Computed values

rhombohedral Cd2Hg3S5 [R3m] | PBEsol | formation energy from the elements -0.35 eV atom⁻¹
W2MoTe6 [P-6m2] | PET-OMat-S (machine-learned potential) (remark: doubtful: it includes the strain energy of another functional's geometry) | formation energy from the elements -0.14 eV atom⁻¹
trigonal IrNi3Ag6Al2 [P3m1] | PET-OMat-S (machine-learned potential) | formation energy from the elements 0.11 eV atom⁻¹
TaWFe4 [P-3m1] | PBEsol (remark: doubtful) | formation energy from the elements -0.17 eV atom⁻¹